Computed values

Q: What does HSE06 give for a neutral Mo vacancy defect in V2MoFe intermetallic (P4/mmm) (32-site supercell) (remark: doubtful: the average over energy may be far from the value at the Fermi level itself, and can even change the other way)?
A: The average DOS within approximately ±0.4 eV of the Fermi level is 0.378 states/eV per atom.

Task: estimate the PBEsol result for NaCaNi4In4 (P-1).
Answer: formation energy per atom -0.12 eV atom⁻¹

Q: What does HISS give for magnesium zinc oxide (Mg5Zn3O8) (F222)?
A: The calculated largest energy gap near the Fermi level is 5.699 eV and the calculated highest occupied to lowest unoccupied eigenvalue gap is 5.699 eV.

Q: What does PBEsol give for the (101) surface plane of Zr5Ga3 intermetallic (I4/mcm) (d_slab = 4.8 Å)?
A: The WF is 3.70 eV.

Task: estimate the HSE06 result for a neutral Sn antisite on the Ti site (next to 4 S and 2 Se) in a sheet of SnTiS3Se (36-site supercell).
Answer: geometric thickness (center to center of the outermost atoms) 3.197 Å, average displacement of first-nearest-neighbor atoms away from the defect site 0.107 Å and max. displacement of host atoms 0.199 Å

Task: estimate the HSE06 result for CaPtCuGa2 intermetallic (P4/nmm) (remark: doubtful: it includes the strain energy of another functional's geometry).
Answer: formation energy per atom -0.66 eV atom⁻¹

Task: estimate the PBEsol result for a C dopant on a B site in titanium copper boride (TiCuB) (Cmcm) (substituted fraction x = 1/10).
Answer: average DOS within approximately ±0.4 eV of the Fermi level 0.295 states/eV per atom

Q: What does optB86b-vdW give for an Au dopant on a Ni site in Rh3NiZn4 intermetallic (P4/mmm) (substituted fraction x = 1/4)?
A: The average DOS within approximately ±0.4 eV of the Fermi level is 0.590 states/eV per atom.

Q: What does HSE06 give for a thin film exposing the (10-10) face of palladium tin silicide (Pd6Sn2Si) (~12 Å thick, indexed on the ordered crystal's axes, outermost Pd replaced by Pt)?
A: The average DOS within approximately ±0.2 eV of the Fermi level is 0.214 states/eV per atom.

Task: estimate the HSE06 result for a neutral K vacancy (6-fold site) in K3Cu2O4 (Cmcm) (36-atom cell).
Answer: calculated highest occupied to lowest unoccupied eigenvalue gap 1.913 eV, total spin magnetic moment of the cell 3 Bohr magnetons and maximum local spin moment 0.683 Bohr magnetons

Task: estimate the r2SCAN result for a neutral Ga vacancy defect (site 2 of 3) in La2PdNi3Ga4 intermetallic (P-4m2) (30-site supercell).
Answer: average displacement of first-nearest-neighbor atoms away from the defect site -0.019 Å and max. displacement of host atoms 0.114 Å

Q: What does PBEsol give for a neutral Co vacancy (site 2 of 5) in Co7Ge (Pmm2) (32-atom cell)?
A: The average DOS within approximately ±0.4 eV of the Fermi level is 1.127 states/eV per atom, the spin polarisation in the vicinity of the Fermi level is -52.61 %, the total spin magnetic moment of the cell is 38.42 Bohr magnetons and the maximum local spin moment is 1.700 Bohr magnetons.

Task: estimate the HSE06 result for Lu4Te3S2O2 (C2) (remark: doubtful: it includes the strain energy of another functional's geometry).
Answer: ΔE_mix vs. C2/m Lu4Te3S4 and C2/m Lu4Te3O4 110.1 meV/atom

Q: What does PBEsol give for the (100) surface of TaNb5W2 (I4/mmm) (9.1 Å film)?
A: The surface energy is 2.62 J m-2.

Q: What does HSE06 give for Be substituting for B in CdB2GeO6 (R-3) (1 in 8)?
A: The calculated largest energy gap near the Fermi level is 4.446 eV, the calculated highest occupied to lowest unoccupied eigenvalue gap is 0.589 eV, the total spin magnetic moment of the cell is 1 Bohr magnetons and the maximum local spin moment is 0.230 Bohr magnetons.

Task: estimate the r2SCAN result for the (10-11) surface plane of In2Te3 (indium(III) telluride) (R-3c) (d_slab = 12.2 Å).
Answer: average distance from each atom to its closest neighbor 2.859 Å, slab thickness between the outermost nuclei 11.16 Å and min. internuclear distance 2.831 Å

Q: What does HSE06 give for magnesium titanium indium nitride (MgTi4InN2) (P-6m2)?
A: The average DOS within approximately ±0.2 eV of the Fermi level is 0.408 states/eV per atom.

Q: What does PBEsol give for the (010) surface plane of zirconium molybdenum nitride (ZrMoN2) (Pnma) (d_slab = 7.6 Å)?
A: The average DOS within approximately ±0.2 eV of the Fermi level is 0.448 states/eV per atom.

Measurements on Be2C (Fm-3m) find a Poisson's ratio of 0.1 (ceramic, 298 K, hot pressed, 92% dense, 90-96% pure).
Q: What does PBEsol give for Be2C (beryllium carbide) (Fm-3m)?
A: The ν (Hill average) is 0.084, the aggregate compressional wave velocity VP is 14.47 km s⁻¹, the polycrystalline transverse sound velocity is 9.754 km s⁻¹ and the θD from elastic constants is 1684 K.

Task: estimate the HSE06 result for a Cr dopant on a Si site in thortveitite-type lutetium pyrosilicate (substituted fraction x = 1/6).
Answer: a-axis lattice constant 6.726 Å, b lattice parameter 8.922 Å, unit-cell parameter c 4.787 Å, mean dopant-site bond length (CN = 4) 1.757 Å and change in cell volume per atom 1.233 %

Q: What does r2SCAN give for the (110) surface plane of Ta5WRu4 intermetallic (P4/mmm) (d_slab = 4.5 Å)?
A: The WF is 4.48 eV.

Q: What does r2SCAN give for tantalum niobium arsenide (TaNbAs4) (P1)?
A: The compression modulus is 139 GPa.

Task: estimate the r2SCAN result for hafnium tungsten silicide (Hf2WSi2) (P4/mbm).
Answer: average DOS within approximately ±0.2 eV of the Fermi level 0.274 states/eV per atom

Q: What does r2SCAN give for the (10-10) surface plane of MgPd3Cu2 intermetallic (P-3m1) (d_slab = 11.1 Å)?
A: The average DOS within approximately ±0.2 eV of the Fermi level is 0.255 states/eV per atom.

Task: estimate the TM result for MgCd2 intermetallic (Fmmm).
Answer: mean atomic volume 20.5 Å³/atom

Q: What does PBEsol give for an Ag dopant on a Na site in juangodoyite CuNa2C2O6 (substituted fraction x = 1/8)?
A: The substitution energy is 3.45 eV.

Task: estimate the PBEsol result for the (100) surface plane of AgCuSn intermetallic (I4/mmm) (d_slab = 4.1 Å).
Answer: average distance from each atom to its closest neighbor 2.572 Å, slab thickness between the outermost nuclei 3.542 Å and min. internuclear distance 2.495 Å

Q: What does PBEsol give for a Rh dopant on a Gd site in perovskite gadolinium scandate (substituted fraction x = 1/8)?
A: The a-axis lattice constant is 5.694 Å, the b lattice parameter is 7.892 Å, the unit-cell parameter c is 5.414 Å and the change in cell volume per atom is -1.081 %.

Q: What does PBEsol give for a Mg dopant on an Al site in tetragonal AlPt3 (P4/mbm) (substituted fraction x = 1/8)?
A: The average DOS within approximately ±0.4 eV of the Fermi level is 0.561 states/eV per atom.

Q: What does LDA give for a neutral N interstitial in InTi4SbN2 (P-6m2) (32-atom supercell, referenced to the pure elements) (remark: doubtful: it includes the strain energy of another functional's geometry)?
A: The formation enthalpy is -0.74 eV.

Q: What does rVV10 give for a (110)-oriented rock-salt strontium sulfide surface (d_slab = 8.4 Å) (remark: doubtful: it includes the strain energy of another functional's geometry)?
A: The surface energy is 0.99 J m-2.

Q: What does BLYP give for the (100) surface of TaPd8 (I4/mmm) (16.5 Å film)?
A: The calculated electronic band gap is 0.00 eV.